Computed values

Compound & Space group & Case & Theory & Remark & Result & experiment \\
\hline
(100)-oriented CoVS3 surface & #11 & 11.6 Å film & DFT-PBEsol & - & surface energy 0.94 J/m2 & - \\
Co2Ge & - & slab model of the (100) surface, about 7 Å thick, with Pt for the outermost Co & DFT-HSE06 & - & calculated band gap 0.00 eV & - \\
Fe3Si4 & C2/m & (010) surface, 3.6 Å film & DFT-HSE06 & - & density of states within about 0.2 eV of the Fermi level 0.250 states/eV per atom; spin polarisation near the Fermi level 38.48 %; largest spin moment on one atom 2.940 μB & - \\
alpha-B & #166 & substitutional S (SB) (7-fold site), 8.33% S & DFT-HSE06 & - & calculated widest gap near the Fermi level 0.481 eV; calculated gap between filled and empty levels 0.470 eV; net spin moment of the cell 1 μB; largest spin moment on one atom 0.311 μB & undoped B (phase not stated): band gap 1.55 eV (298 K) \\
MgTi4Rh5 & #123 & - & PET-OMat-S (machine-learned potential) & without LO-TO splitting & top optical phonon 319 cm-1 & - \\
SrPdAg4 & #187 & neutral O at an interstitial site (O_i), 36-atom cell, from the pure elements & DFT-PBEsol & - & defect formation energy -1.93 eV & - \\
Ag3Cu4 & #1 & neutral antisite Ag on the Cu sublattice (AgCu) (next to 6 Ag and 5 Cu), 35-atom cell, Cu-rich & DFT-r2SCAN & - & defect formation energy -0.13 eV & - \\
YGaI4 & C2/m & sheet, 2 layers & r2SCAN+rVV10 & - & ionization energy 5.42 eV & - \\
Y5Pd4Ga & #123 & neutral Ga vacancy defect (VGa), 40-atom cell & r2SCAN+rVV10 & - & density of states within about 0.4 eV of the Fermi level 0.587 states/eV per atom & - \\
AuCu3Zn4 & #123 & neutral antisite Cu on the Au sublattice (CuAu), 32-atom cell & DFT-PBEsol & - & density of states within about 0.4 eV of the Fermi level 0.259 states/eV per atom & - \\
Au6In & P4/mmm & - & DFT-r2SCAN & - & lattice constant a 4.074 Å; lattice constant c 8.164 Å & - \\
(001)-oriented Sc3BiTe2 surface & #71 & 12.4 Å film & r2SCAN+SOC & - & work function 3.20 eV & - \\
Sr4CaZn & #123 & - & DFT-PBEsol & - & volume 41.6 Å³/atom & - \\
Ti2Sn & #139 & neutral antisite Ti on the Sn sublattice (TiSn), 27-atom cell, Sn-rich & DFT-PBEsol & - & defect formation energy 1.64 eV & - \\
LiZnCl3 & - & neutral Li vacancy defect (VLi) in a sheet, 40-atom cell & r2SCAN+rVV10 & - & net spin moment of the cell 1 μB; largest spin moment on one atom 0.194 μB & - \\
Y3Rh2PdIn3 & P-62m & - & PET-MAD-S 1.6 (machine-learned potential) & - & bulk modulus 94 GPa & - \\
Sr2Ir3PtGa4 & #115 & neutral antisite Pt on the Ir sublattice (PtIr) (4-fold site), 30-atom cell, from the pure elements & DFT-r2SCAN & - & defect formation energy -0.65 eV & - \\
La2MoO5 & #87 & Mo-site Fe (FeMo), 1 in 4 & vdW-DF-cx & doubtful & calculated widest gap near the Fermi level 0.516 eV & - \\
LaNiAu2 & #63 & - & DFT-PBEsol & - & elastic Debye temperature 219.2 K & - \\
Zr3Mo2 & #139 & - & DFT-r2SCAN & - & density of states within about 0.4 eV of the Fermi level 1.348 states/eV per atom & - \\
Ba3Au & #63 & - & DFT-PBEsol & - & calculated band gap 0.00 eV & - \\
Mn2GeI6 & #162 & two-dimensional (2D) nanosheet, 1 layer & DFT-HSE06 & not the ground state & net moment 1.11 μB/atom & - \\
MgCoNi2N & #123 & neutral N vacancy defect (VN), 30-atom cell & DFT-PBEsol & - & density of states within about 0.4 eV of the Fermi level 0.766 states/eV per atom; spin polarisation near the Fermi level -14.92 %; net spin moment of the cell 6.562 μB; largest spin moment on one atom 1.062 μB & - \\
Cu3SbTe4 & #121 & - & PET-OMAD-S (machine-learned potential) & - & energy of formation 0.00 eV/atom & - \\